formula; space group; theory; average volume per atom [Å3/atom]
K6Au2IBr3; C2; r2SCAN+D4; 37.3